At the HSE06@PBE level, Hf<sub>2</sub>S<sub>3</sub>O [P2<sub>1</sub>] (+2.4% (001) biaxial strain) shows a computed smallest direct gap of 2.625 eV.

At the rev-vdW-DF2 level, CdSnO<sub>2</sub> [P4/nmm] shows a formation enthalpy of -1.14 eV atom⁻¹.

At the rSCAN level, RuNiAl2 [P4/mmm] (at 6 GPa) shows an electronic DOS in a window of about ±0.2 eV centered on the Fermi energy of 0.330 states/eV per atom.

At the GW (G0W0@PBE) level, GeSi5 [P3m1] (at 3 GPa) shows a computed VBM–CBM gap of 0.90 eV.

According to PBE+D3(BJ), cubic perovskite BiAlO3 [Pm-3m] has a ρ of 8.830 g/cc, a ⟨d<sub>NN</sub>⟩ of 2.039 Å, a lattice parameter a of 3.766 Å and a minimum Bi–neighbor distance d<sub>min</sub> of 2.663 Å. Experiment gives BiAlO3 (perovskite, R3c) a density of 8.201 g/cm³ (from unit-cell volume).

At the PET-OMat-S (machine-learned potential) level, NaMnO<sub>2</sub> (sodium manganese(III) oxide) [C2/m] (with the lattice vectors of NaNiO<sub>2</sub>) shows a bulk modulus B of 143 GPa.

At the B3PW91 level, zinc-blende carborundum (P = 10 GPa) shows a computed smallest direct gap of 6.416 eV. Experiment gives SiC (cubic, F-43m) at ambient pressure a smallest direct gap of 6.0 eV (300 K).

According to DFT (r2SCAN), Sn<sub>2</sub>Si<sub>4</sub>C<sub>5</sub>Ge [Pm] (under uniaxial strain of -2.4% in the [100] direction) has a longest Sn–X distance (X = first-shell neighbor) of 2.444 Å and a mean transverse normal strain of 0.715 %.

According to DFT (PBEsol), MgZn<sub>4</sub>S<sub>4</sub>Se [R3m] (under uniaxial strain of +1.5% in the [1-100] direction) has a hole effective mass (harmonic mean over directions) of 0.415 m_0, an elastic strain energy of 1.283 meV per atom and a stress along the uniaxial loading direction (positive for tension) of 1.215 GPa.

According to DFT (LDA), HfTiVN<sub>3</sub> [P3m1] has an electronic DOS in a window of about ±0.2 eV centered on the Fermi energy of 0.500 states/eV per atom.

According to DFT (PBEsol), B2 RhAl [Pm-3m] (at 12 GPa) has a volume of 12.6 A^3/atom.

At the DFT (PBE) level, a 2D form of CrSe<sub>2</sub> (chromium diselenide) (uniaxial ΔL/L<sub>0</sub> = +2% along the in-plane direction orthogonal to a shortest lattice vector) shows an electronic DOS in a window of about ±0.2 eV centered on the Fermi energy of 0.777 states/eV per atom, a spin polarization near E<sub>F</sub> of 84.73 %, a maximum local spin moment of 2.369 Bohr magnetons, an elastic strain energy of 2.136 meV per atom and a uniaxial stress (tension positive) of 0.947 N/m.

According to DFT (r2SCAN), TiSi<sub>2</sub>C<sub>3</sub> [I-4m2] (remark: doubtful) has a static k value of 14.9.

According to DFT (r2SCAN), CoNiSnSi [P4mm] (-1.5% biaxial strain in the (001) plane) has a volume of 13.6 A^3/atom.

According to AM05, Sn<sub>3</sub>SiO<sub>8</sub> [Pmmm] (+1% (010) biaxial strain) has a hole effective mass (harmonic mean over directions) of 1.977 m_0.

At the WC level, Sc<sub>2</sub>AlP<sub>3</sub> [P-6m2] shows an electronic DOS in a window of about ±0.2 eV centered on the Fermi energy of 0.190 states/eV per atom.